Simulation summary

Crystal	System	Theory	Remark	Length of the new O-Si bond in the product [Å]	Length of the new H-O bond in the product [Å]
amorphous SiO2 with 1.4 free OH per nm²	ligand transfer O* + Hacnac → O-H* + acnac* (acnac = 4-iminopent-2-en-2-olate), which hands acnac to a top Si atom (originally bonded to 4 O), 1.45 nm² cell	r2SCAN+rVV10	another Si also takes a fifth neighbour, which the equation doesn't show; one patch of a glass that a learned potential made; the site is in a strained three-membered ring; the surface is metastable, as it has a lower form	1.65	0.97